Within LAK on r2SCAN geometries, a Zn atom (bonded to 4 O; 3.14 Å from the defect) at interstitial H (charge -1; as a hydroxyl; nearest metals Zn at 2.4 Å, Zn at 2.6 Å, Zn at 2.6 Å, Zn at 2.6 Å and Zn at 2.7 Å) in gallium zinc oxide (amorphous, 1 Ga per 2 Zn) (remark: such values missed their lab check; a learned potential made the glass; metals trap two of the electrons, and in HSE06 such forms are almost never as stable as charge +1; includes a lasting rearrangement of the glass) is found to have a quadrupole coupling C_Q of ⁶⁷Zn of 18.9 MHz. A Zn atom (bonded to 4 O at 1.88 to 2.12 Å) in indium zinc oxide (amorphous, 1 In per 5 Zn) (defect-free, quenched sample 6) was studied in r²SCAN (remark: such values missed their lab check; a learned potential made the glass), where its quadrupole coupling C_Q of ⁶⁷Zn equals -27.1 MHz and its field-gradient asymmetry η equals 0.69. A Zn atom (bonded to 4 O; 3.88 Å from the defect) at interstitial H (charge -1; as H on metal; nearest metals Zn at 1.7 Å, Zn at 1.7 Å, Zn at 2.8 Å, Zn at 3.1 Å and Ga at 3.2 Å) in gallium zinc oxide (amorphous, 1 Ga per 1 Zn) was studied in r²SCAN (remark: such values missed their lab check; a learned potential made the glass; usually not the lowest form at this charge), where its quadrupole coupling C_Q of ⁶⁷Zn equals 20.9 MHz and its field-gradient asymmetry η equals 0.32. A Zn atom (bonded to 4 O at 1.94 to 2.05 Å) in gallium zinc oxide (amorphous, 2 Ga per 1 Zn) (defect-free, quenched sample 5) was studied in r²SCAN (remark: such values missed their lab check; a learned potential made the glass), where its quadrupole coupling C_Q of ⁶⁷Zn equals -20.8 MHz and its field-gradient asymmetry η equals 0.63. A Zn atom (bonded to 4 O; 3.54 Å from the defect) at an O vacancy (charge +2; the missing O was bonded to 1 Ga and 3 Zn; nearest metals Zn at 2.3 Å, Zn at 2.4 Å, Zn at 2.6 Å, Ga at 3.0 Å and Zn at 3.4 Å) in amorphous 2:1:3 indium-gallium-zinc oxide was studied in HSE06 on r2SCAN geometries (remark: such values missed their lab check; a learned potential made the glass), where its quadrupole coupling C_Q of ⁶⁷Zn equals 20.3 MHz. A Zn atom (bonded to 3 O and 1 H; to 4 O without the defect; 1.70 Å from the defect) at an O vacancy holding one H (charge -1; as H on metal; the missing O was bonded to 5 Zn; nearest metals Zn at 1.8 Å, Zn at 1.9 Å, Zn at 2.1 Å, Zn at 2.2 Å and Zn at 2.3 Å) in amorphous In-Zn oxide (In:Zn = 1:2) was studied in HSE06 on r2SCAN geometries (remark: such values missed their lab check; a learned potential made the glass; it may ionize in a larger cell; metals trap two of the electrons, and in HSE06 such forms are almost never as stable as charge +1), where its quadrupole coupling C_Q of ⁶⁷Zn equals 35.6 MHz. A Zn atom (bonded to 4 O; 2.87 Å from the defect) at an O vacancy with one H 3.9 Å away (charge -1; as H on metal; the missing O was bonded to 1 In and 3 Zn; the metals nearest to the vacant site are Zn at 1.5 Å, Zn at 1.7 Å, Zn at 1.8 Å, Zn at 2.6 Å and Zn at 2.9 Å) in indium zinc oxide (amorphous, 1 In per 3 Zn) was studied in LAK on r2SCAN geometries (remark: such values missed their lab check; a learned potential made the glass; metals trap two of the electrons, and in HSE06 such forms are almost never as stable as charge +1), where its quadrupole coupling C_Q of ⁶⁷Zn equals -21.0 MHz. A Zn atom (bonded to 4 O; 2.58 Å from the defect) at an O vacancy with one H 2.3 Å away (charge -1; as H on metal; the missing O was bonded to 3 In and 1 Ga; the metals nearest to the vacant site are In at 1.9 Å, In at 1.9 Å, Ga at 2.1 Å, In at 2.6 Å and Ga at 3.6 Å) in amorphous form of InGaZnO4 was studied in r²SCAN (remark: such values missed their lab check; a learned potential made the glass; it may ionize in a larger cell; metals trap two of the electrons, and in HSE06 such forms are almost never as stable as charge +1), where its quadrupole coupling C_Q of ⁶⁷Zn equals 30.7 MHz and its field-gradient asymmetry η equals 0.30.